According to HSEsol, Co<sub>3</sub>PtNi<sub>2</sub> (space group P3m1) has a magnetization M of 1.30 μB/atom.
According to HISS, a (100) film of Rh6CoPt2 (about 11 Å thick (on the ordered crystal's own axes), with Ru for the outermost Rh) has a magnetization M of 1.13 μB/atom.
At the GGA-PBEsol level, the (110) surface of NiAsO4 (space group I41md) (13.2 Å film) shows a magnetization M of 0.16 μB/atom.
According to PBEsol+SOC, a (100)-oriented surface of CaCo<sub>2</sub>B<sub>2</sub>N (space group I4/mmm) (3.4 Å thick film) has a magnetization M of 0.26 μB/atom.
At the HSE12 level, Ru<sub>2</sub>Ni<sub>3</sub>Pt<sub>5</sub>Pd<sub>2</sub> (space group Imm2) shows a magnetization M of 0.79 μB/atom.
At the HISS level, a (110)-oriented surface of NbFeIrAl (space group F-43m) (6.4 Å thick film) shows a magnetization M of 0.40 μB/atom.
According to GGA-PBEsol, a (110)-oriented surface of MnFe<sub>2</sub>CoNi<sub>2</sub> (space group P4/mmm) (5.2 Å thick film) has a magnetization M of 2.08 μB/atom.
According to LDA, MnCo<sub>4</sub> (space group I4/m) has a magnetization M of 1.58 μB/atom.
At the HSE06 level, Ni<sub>3</sub>RhAg<sub>2</sub>Cu<sub>6</sub> (space group I4mm) shows a magnetization M of 0.15 μB/atom.
According to GGA-PBEsol, a (110) surface slab of MgMnRhPt (with a thickness of about 9 Å) has a magnetization M of 1.07 μB/atom.
According to LDA, the (110) surface of Sc2CoGa (space group Fm-3m) (9.0 Å film) (remark: not the ground state) has a magnetization M of 0.00 μB/atom.
According to HISS, a (001)-oriented surface of Fe<sub>2</sub>Ge (space group I4/mmm) (11.6 Å thick film) has a magnetization M of 1.97 μB/atom.
At the BEEF-vdW level, MnFe5PtNi (space group Amm2) shows a magnetization M of 2.26 μB/atom.
At the r²SCAN level, the (100) surface of BaCo2Ge2 (space group I4/mmm) (4.0 Å film) (remark: doubtful) shows a magnetization M of 0.33 μB/atom.
At the GGA-PBEsol level, a (001) surface slab of indium orthovanadate (~7 Å thick, outermost O replaced by S) shows a magnetization M of 0.11 μB/atom.
At the HSE06 level, a (110) surface slab of Pd<sub>8</sub>In (~12 Å slab cut parallel to {100} of the cubic parent structure, with Ni occupying the outermost Pd sites) (remark: doubtful: the run may have ended in a false, metastable or unconverged electronic or spin state) shows a magnetization M of 0.36 μB/atom.